Calculations on the (010) surface of Ga2Al3As2Sb3 (Cm) (6.4 Å film) with GGA-PBE yield an average nearest-neighbour interatomic distance of 2.563 angstrom, a height difference between the highest and lowest nuclei in the film of 5.021 angstrom and a shortest nearest-neighbor distance of 2.458 angstrom. With GGA-PBEsol, we obtain for PbSnS2 (10-10) (R-3m, No. 166) (slab thickness = 8.3 Å) an average nearest-neighbour interatomic distance of 2.664 angstrom, a height difference between the highest and lowest nuclei in the film of 6.861 angstrom and a shortest nearest-neighbor distance of 2.527 angstrom. With GGA-PBEsol, we obtain for Cs2NiO2 (110) (I4/mmm, No. 139) (slab thickness = 9.2 Å) an average nearest-neighbour interatomic distance of 2.204 angstrom, a height difference between the highest and lowest nuclei in the film of 6.120 angstrom and a shortest nearest-neighbor distance of 1.684 angstrom. With PBE+D3(BJ), we obtain for a sheet of hexagonal GaTe (P63/mmc) (4 layers) an average nearest-neighbour interatomic distance of 2.564 angstrom, a z_max − z_min of the atomic positions of 30.09 angstrom and a mean interlayer spacing ⟨d⟩ of 8.357 angstrom. Calculations on Au2O3 (010) (Fdd2, No. 43) (slab thickness = 9.6 Å) with GGA-PBEsol yield an average nearest-neighbour interatomic distance of 1.969 angstrom, a height difference between the highest and lowest nuclei in the film of 8.393 angstrom and a shortest nearest-neighbor distance of 1.942 angstrom. With GGA-PBE, we obtain for Ta4C5 (001) (I4/m, No. 87) (slab thickness = 8.8 Å) an average nearest-neighbour interatomic distance of 2.127 angstrom, a height difference between the highest and lowest nuclei in the film of 7.009 angstrom and a shortest nearest-neighbor distance of 2.057 angstrom. Calculations on a slab model of the (010) surface of FeSb2 (t ≈ 13 Å, outermost Sb atoms replaced with Sn) with GGA-PBEsol (remark: doubtful) yield an average nearest-neighbour interatomic distance of 2.509 angstrom, a z_max − z_min of the atomic positions of 11.18 angstrom and a dNN between a substituted site and the rest of the film of 2.503 angstrom. Calculations on a sheet of WVSe4 with GGA-PBEsol yield an average nearest-neighbour interatomic distance of 2.485 angstrom, a z_max − z_min of the atomic positions of 3.261 angstrom, a lattice parameter a of 3.262 angstrom, a lattice parameter b of 5.689 angstrom and a mean nearest-neighbour (NN) distance of selenium for a coordination number of 3 of 2.496 angstrom. Calculations on the (100) surface of Ni3Sb (Pmmn) (6.4 Å film) with GGA-PBE yield an average nearest-neighbour interatomic distance of 2.572 angstrom, a height difference between the highest and lowest nuclei in the film of 4.531 angstrom and a shortest nearest-neighbor distance of 2.546 angstrom. Calculations on HfGeO4 (100) (Cmmm, No. 65) (slab thickness = 9.8 Å) with GGA-PBE yield an average nearest-neighbour interatomic distance of 1.922 angstrom, a height difference between the highest and lowest nuclei in the film of 9.192 angstrom and a shortest nearest-neighbor distance of 1.816 angstrom. With GGA-PBEsol, we obtain for TiSnS4 (110) (Imma, No. 74) (slab thickness = 10.0 Å) an average nearest-neighbour interatomic distance of 2.376 angstrom, a height difference between the highest and lowest nuclei in the film of 8.309 angstrom and a shortest nearest-neighbor distance of 2.278 angstrom. Calculations on AlB2-type TiB2 (11-20) (slab thickness = 6.0 Å) with GGA-PBEsol yield an average nearest-neighbour interatomic distance of 1.914 angstrom, a height difference between the highest and lowest nuclei in the film of 4.550 angstrom and a shortest nearest-neighbor distance of 1.699 angstrom.